Computed values

| compound | space group | case | theory | electronic DOS in a window of about ±0.4 eV centered on the Fermi energy [states/eV per atom] |
|---|---|---|---|---|
| MoSi2Ti | Pmn2_1 | Zr incorporated on the Ti sublattice, 25% Zr doping | LDA | 0.573 |